First-principles data

Q: What does HSE06@PBE give for trigonal ordered Hf0.8Zr0.2Se2 (P-3m1)?
A: The calculated band gap is 1.0 eV.

Q: What does HSE06@PBE give for trigonal Y2Ge2O5 (P-3m1)?
A: The calculated band gap is 1.6 eV.

Q: What does HSE06@PBE give for trigonal WMoS3Se (P3m1) (under biaxial strain of -4.5% in the (0001) plane, other dimensions fixed)?
A: The calculated band gap is 1.2 eV.

Q: What does PW91 give for trigonal BAlSb2 (P3m1)?
A: The calculated band gap is 0.0 eV.

Task: estimate the DFT-r2SCAN result for orthorhombic Pd3Nb2S8 (Pbam) (constrained to the Pd3Nb2Se8 lattice) (remark: doubtful: a control may not isolate what it is meant to, or may not be quite as described).
Answer: calculated band gap 0.8 eV

Q: What does SCAN give for orthorhombic TaSbO5 (Cmmm) (P = 5 GPa)?
A: The calculated band gap is 0.9 eV.

Task: estimate the LAK result for hexagonal La2Hg (P6_3/mmc).
Answer: calculated band gap 0.0 eV

Q: What does PBE0 give for orthorhombic Ga3Al2AsSb4 (Imm2) (+4.5% shear deformation between [100] and [001]) (remark: doubtful: the step to a band edge, which was taken from another method's bands, may not hold here)?
A: The calculated band gap is 1.5 eV.